First-principles data

Ga₃La₂Pt₄Si in P4̄m2; DFT (r2SCAN); absorption of a small sphere in water (400 to 700 nm) 22 μm²/μm³; absorption of a small sphere in water (700 to 1350 nm) 5.7 μm²/μm³
Ag₂CoLa₃ in Cmmm; DFT (r2SCAN); absorption of a small sphere in water (400 to 700 nm) 19 μm²/μm³; absorption of a small sphere in water (700 to 1350 nm) 5.0 μm²/μm³
Al₄IrPtSr₂ in Amm2; DFT (r2SCAN); absorption of a small sphere in water (400 to 700 nm) 28 μm²/μm³; absorption of a small sphere in water (700 to 1350 nm) 6.7 μm²/μm³
Ba2SrMg3 in P4/mmm; DFT (r2SCAN); absorption of a small sphere in water (400 to 700 nm) 30 μm²/μm³; absorption of a small sphere in water (700 to 1350 nm) 11 μm²/μm³
CuMn2O4 in I41/amd; r2SCAN+U; absorption of a small sphere in water (400 to 700 nm) 21 μm²/μm³; absorption of a small sphere in water (700 to 1350 nm) 9.6 μm²/μm³
skutterudite rhodium triarsenide; DFT (r2SCAN); absorption of a small sphere in water (400 to 700 nm) 4.9 μm²/μm³; absorption of a small sphere in water (700 to 1350 nm) 0.92 μm²/μm³
NbV₈W₃ in P3m1; DFT (r2SCAN); absorption of a small sphere in water (400 to 700 nm) 8.6 μm²/μm³; absorption of a small sphere in water (700 to 1350 nm) 2.9 μm²/μm³
MgO₁₂Sr₄Ti₃ in Im3̄m; DFT (r2SCAN); absorption of a small sphere in water (400 to 700 nm) 0.84 μm²/μm³; absorption of a small sphere in water (700 to 1350 nm) 13 μm²/μm³
In₃Mg₃Sn₂ in Pmmm; DFT (r2SCAN); absorption of a small sphere in water (400 to 700 nm) 6.0 μm²/μm³; absorption of a small sphere in water (700 to 1350 nm) 1.6 μm²/μm³
B₂Ni₇Tb₃ in P6₃/mmc; DFT (r2SCAN); absorption of a small sphere in water (400 to 700 nm) 15 μm²/μm³; absorption of a small sphere in water (700 to 1350 nm) 4.2 μm²/μm³
Pt₈Sr₃Y in R3m; DFT (r2SCAN); absorption of a small sphere in water (400 to 700 nm) 19 μm²/μm³; absorption of a small sphere in water (700 to 1350 nm) 5.0 μm²/μm³
CaCo2Si3 in Cmcm; DFT (r2SCAN); absorption of a small sphere in water (400 to 700 nm) 16 μm²/μm³; absorption of a small sphere in water (700 to 1350 nm) 6.0 μm²/μm³
Ca2Au3Zn6 in P-62m; DFT (r2SCAN); absorption of a small sphere in water (400 to 700 nm) 17 μm²/μm³; absorption of a small sphere in water (700 to 1350 nm) 2.9 μm²/μm³
CaRh4B in P6/mmm; DFT (r2SCAN); absorption of a small sphere in water (400 to 700 nm) 14 μm²/μm³; absorption of a small sphere in water (700 to 1350 nm) 4.4 μm²/μm³
AgBZr in Cmcm; DFT (r2SCAN); absorption of a small sphere in water (400 to 700 nm) 15 μm²/μm³; absorption of a small sphere in water (700 to 1350 nm) 5.5 μm²/μm³
CaFSbSe₂ in P4/nmm; r2SCAN+rVV10; absorption of a small sphere in water (400 to 700 nm) 24 μm²/μm³; absorption of a small sphere in water (700 to 1350 nm) 2.1 μm²/μm³
Ba9Sn3N2 in P-3m1; DFT (r2SCAN); absorption of a small sphere in water (400 to 700 nm) 17 μm²/μm³; absorption of a small sphere in water (700 to 1350 nm) 4.5 μm²/μm³
Ga₃Hf₂Pd₂ in C2/m; DFT (r2SCAN); absorption of a small sphere in water (400 to 700 nm) 13 μm²/μm³; absorption of a small sphere in water (700 to 1350 nm) 4.0 μm²/μm³
AgCl₄KTl in Cmcm; r2SCAN+rVV10; absorption of a small sphere in water (400 to 700 nm) 6.5 μm²/μm³; absorption of a small sphere in water (700 to 1350 nm) 26 μm²/μm³
MgRh₂Zr₃ in P4mm; DFT (r2SCAN); absorption of a small sphere in water (400 to 700 nm) 13 μm²/μm³; absorption of a small sphere in water (700 to 1350 nm) 5.3 μm²/μm³
Li3Ba2MgBi4 in P-4m2; r2SCAN+rVV10; absorption of a small sphere in water (400 to 700 nm) 8.4 μm²/μm³; absorption of a small sphere in water (700 to 1350 nm) 14 μm²/μm³
In₆Zr₅ in Immm; DFT (r2SCAN); absorption of a small sphere in water (400 to 700 nm) 15 μm²/μm³; absorption of a small sphere in water (700 to 1350 nm) 4.7 μm²/μm³
CNbSe₂V in P3m1; r2SCAN+rVV10; absorption of a small sphere in water (400 to 700 nm) 12 μm²/μm³; absorption of a small sphere in water (700 to 1350 nm) 5.0 μm²/μm³
Au₂BaZn₂ in I4/mmm; DFT (r2SCAN); absorption of a small sphere in water (400 to 700 nm) 21 μm²/μm³; absorption of a small sphere in water (700 to 1350 nm) 5.2 μm²/μm³
copper(I) phosphide in P3̄m1; DFT (r2SCAN); absorption of a small sphere in water (400 to 700 nm) 14 μm²/μm³; absorption of a small sphere in water (700 to 1350 nm) 2.9 μm²/μm³
CaCuAg in P-6m2; DFT (r2SCAN); absorption of a small sphere in water (400 to 700 nm) 28 μm²/μm³; absorption of a small sphere in water (700 to 1350 nm) 8.4 μm²/μm³
Ti4RhPt3 in Pm; DFT (r2SCAN); absorption of a small sphere in water (400 to 700 nm) 9.8 μm²/μm³; absorption of a small sphere in water (700 to 1350 nm) 3.6 μm²/μm³
CaMg₅Sr₆ in Cmmm; DFT (r2SCAN); absorption of a small sphere in water (400 to 700 nm) 43 μm²/μm³; absorption of a small sphere in water (700 to 1350 nm) 7.9 μm²/μm³
TiTa2NbB4 in Pmm2; DFT (r2SCAN); absorption of a small sphere in water (400 to 700 nm) 13 μm²/μm³; absorption of a small sphere in water (700 to 1350 nm) 4.7 μm²/μm³
Sb₄TeY₅ in Immm; r2SCAN+rVV10; absorption of a small sphere in water (400 to 700 nm) 12 μm²/μm³; absorption of a small sphere in water (700 to 1350 nm) 4.3 μm²/μm³
Sr2Mg3In in R-3m; DFT (r2SCAN); absorption of a small sphere in water (400 to 700 nm) 32 μm²/μm³; absorption of a small sphere in water (700 to 1350 nm) 4.6 μm²/μm³
FrInTe in Cmcm; r2SCAN+rVV10; absorption of a small sphere in water (400 to 700 nm) 6.2 μm²/μm³; absorption of a small sphere in water (700 to 1350 nm) 8.4 μm²/μm³